Simulation summary

Q: What does r2SCAN+rVV10 give for the band of the skeletal bend at Mo bonded to Cl, two O and Si (mixed with the motion of the slab's own bonds; one mode per cell) at the reacting site after the step Si-H* + MoO2Cl2 → Si-MoO2Cl* + HCl on Si(111), with one H on each top Si atom (1.2 nm² cell) (remark: the product may have lower forms; less sure, as it couples to atoms that were held)?
A: The harmonic wavenumber is 321 cm-1 and the harmonic wavenumber with D in place of H is 321 cm-1.

Q: What does rev-vdW-DF2 give for the band of the symmetric C-H stretch of CH3 bonded to In (2 modes per cell) at the reacting site after the step Hf-O-H* + InMe3 → Hf-O-InMe2* + CH4 (earlier: HfCl4 binds at O-H and loses Cl as HCl, then H2O replaces the grafted group's Cl with OH, releasing HCl (three times)) on OH-terminated α-cristobalite SiO₂(101) with 4.9 single Si-OH groups per nm² (1.6 nm² cell) (remark: such values missed their lab check in r2SCAN+rVV10; the product may have lower forms)?
A: The harmonic wavenumber (intensity-weighted mean) is 2956 cm-1.

Task: estimate the r2SCAN+rVV10 result for the band of the symmetric N-H stretch of weakly hydrogen-bonded NH2 bonded to Si (one mode per cell) at the reacting site after the step N-H* + Hf(NMe2)4 → N-Hf(NMe2)3* + HNMe2 on β-Si₃N₄(0001) with 6.0 NH₂/nm² and 6.0 NH/nm² (1.5 nm² cell) (remark: such values missed their lab check in r2SCAN+rVV10; the product may have lower forms).
Answer: harmonic wavenumber 3503 cm-1 and harmonic wavenumber with D in place of H 2534 cm-1

Task: estimate the rev-vdW-DF2 result for the band of the bend of OH bonded to two Hf (the 3rd highest in wavenumber of 3 such; one mode per cell) at the reacting site before the step O-H* + O-HfCl3* → (O)2HfCl2* + HCl (earlier: HfCl4 binds at O-H and loses Cl as HCl) on hydroxylated (1̄11) surface of monoclinic HfO₂ with 2.3 terminal OH/nm² and 2.3 bridging OH/nm² (1.3 nm² cell) (remark: such values missed their lab check in r2SCAN+rVV10).
Answer: harmonic wavenumber 763 cm-1

Q: What does PBEsol give for the band of the symmetric C-H stretch of CH3 bonded to Si (3 modes per cell) at the reacting site after the step O-H* + SiMe3(NMe2) → O-SiMe3* + HNMe2 on amorphous InGaZnO₄ slab bearing 6.9 OH per square nanometer of surface (1.2 nm² cell) (remark: such values missed their lab check in r2SCAN+rVV10; one small patch, and a learned potential made the glass; the product may have lower forms)?
A: The harmonic wavenumber (intensity-weighted mean) is 2921 cm-1.

Task: estimate the r2SCAN+rVV10 result for the band of the skeletal bend at C bonded to three C and Pt (mixed with the skeletal bend at Pt bonded to seven C and two Ru; skeletal bend at CH bonded to two C and Pt; the lower in wavenumber of 2 such; one mode per cell) at the reacting site after the step Pt(MeCp)Me3 → Pt(MeCp)Me2* + Me* on Ru(0001) with 0.25 ML of O in hcp hollows, (2×2) (1.0 nm² cell) (remark: such values missed their lab check in r2SCAN+rVV10; the product may have lower forms).
Answer: harmonic wavenumber 331 cm-1 and harmonic wavenumber with D in place of H 286 cm-1

Task: estimate the r2SCAN+rVV10 result for the band of the antisymmetric C-H stretch of CH3 bonded to Si (6 modes per cell) at the reacting site after the step SiMe3(NMe2) → SiMe3* + NMe2* on bare Cu(100) (1.0 nm² cell) (remark: such values missed their lab check in r2SCAN+rVV10; the product may have lower forms).
Answer: harmonic wavenumber (intensity-weighted mean) 3052 cm-1, anharmonic wavenumber (Morse estimate) 2921 cm-1 and harmonic wavenumber with D in place of H 2257 cm-1

Task: estimate the r2SCAN+rVV10 result for the band of the bend of OH bonded to two Al (the highest in wavenumber of 3 such; one mode per cell) at the reacting site after the step O-H* + O-MoF5* → (O)2MoF4* + HF (earlier: MoF6 binds at O-H and loses F as HF) on (0001)-oriented α-Al₂O₃ with a hydroxylated surface (15.3 bridging OH sites/nm²) (1.4 nm² cell) (remark: such values missed their lab check in r2SCAN+rVV10; the product may have lower forms).
Answer: harmonic wavenumber 1058 cm-1 and harmonic wavenumber with D in place of H 797 cm-1

Task: estimate the r2SCAN+rVV10 result for the band of the antisymmetric deformation of CH3 bonded to N (the higher in wavenumber of 2 such; 2 modes per cell) at the reacting site before the step SiMe3* → SiMe2* + Me* (earlier: SiMe3(NMe2) dissociates at its bond to NMe2) on bare Ir(111) (1.0 nm² cell) (remark: such values missed their lab check in r2SCAN+rVV10).
Answer: harmonic wavenumber (intensity-weighted mean) 1468 cm-1 and harmonic wavenumber with D in place of H 1060 cm-1

Q: What does r2SCAN+rVV10 give for the band of the O-H stretch of weakly hydrogen-bonded OH bonded to Al (4 modes per cell) at the reacting site before the step O-H* + MoO2Cl2 → O-MoO2Cl* + HCl on AlN(101̄0) surface with each top-layer Al capped by one OH and each top-layer N by one H (0.9 nm² cell)?
A: The harmonic wavenumber (intensity-weighted mean) is 3752 cm-1 and the harmonic wavenumber with D in place of H is 2732 cm-1.

Task: estimate the r2SCAN+rVV10 result for the band of the O-H stretch of weakly hydrogen-bonded OH bonded to Ga (one mode per cell) at the reacting site after the step O-H* + SiMe3(NMe2) → O-SiMe3* + HNMe2 on GaAs(110) surface with each top-layer Ga capped by one OH and each top-layer As by one H (1.4 nm² cell) (remark: the product may have lower forms).
Answer: harmonic wavenumber 3774 cm-1 and harmonic wavenumber with D in place of H 2747 cm-1